crystal & symmetry & functional & formation energy [eV/atom] \\
\hline
Cu2HgSiSe3S & Cm, monoclinic & DFT-r2SCAN & -0.4 \\
ZrIrAu intermetallic & Cmcm, orthorhombic & DFT-r2SCAN & -0.6 \\